Computed values

When MoSb4O12 (I4/mmm) is calculated with r²SCAN+U, the bulk modulus is 170 GPa.

We ran r²SCAN+rVV10 on InNpI4 (C2/c) and found that its volume is 44.3 Å³/atom.